Computed values

* ScAlN2 (space group P3m1), (11-20) surface plane, 5.0 Å film: DFT-PBEsol calculated smallest direct gap 1.827 eV
* PtS2 (space group P-3m1), freestanding sheet, 5 layers: HSEsol calculated smallest direct gap 1.500 eV